Computed values

We ran rev-vdW-DF2 on SiF4* dissociation to SiF3* + F* over F-precovered (9.6 nm⁻²), Si-terminated tetragonal WSi2(112) (1.24 nm² cell) (remark: the surface itself rearranges; may include a further rebuilding of the surface) and found that its F-Si bond length in the transition state (breaking bond) is 1.98 Å, its absolute value of the transition-state imaginary frequency, frozen slab is 108 cm⁻¹, its q_Bader(ads) at the TS is -0.53 e and its ZPE correction to the forward barrier is -0.03 eV.

We ran rev-vdW-DF2 on SiH2F2(ads) → SiH2F(ads) + F(ads) on NiSi(010) (Ni/Si termination, b < a < c) and found that its F-Si bond length in the transition state (breaking bond) is 2.26 Å, its absolute value of the transition-state imaginary frequency, frozen slab is 182 cm⁻¹, its q_Bader(ads) at the TS is -0.51 e and its ZPE correction to the forward barrier is -0.06 eV.